Computed values

clean Si(001)-(2×1) with rebonded SB steps, reaction SiH3CH3(g) → SiH2CH3* + H* (dissociative adsorption) at the two atoms of the upper terrace's last dimer (bare Si and bare Si), 4.73 nm² surface cell
functional: transition-state theory on HSE06-D3(BJ)//r2SCAN+rVV10
remark: r2SCAN+rVV10 missed its lab check on barriers; the steps were kept buckled, though a level form with spins is lower in some methods
log10 of the reaction rate per free site in s⁻¹ from the gas at 1 Torr and 400 °C: 3.9
log10 of the reaction rate per free site in s⁻¹ from the gas at 1 Torr and 600 °C: 3.5
log10 of the reaction rate per free site in s⁻¹ from the gas at 1 Torr and 800 °C: 3.3
log10 of the reaction rate per free site in s⁻¹ from the gas at 1 Torr and 1000 °C: 3.1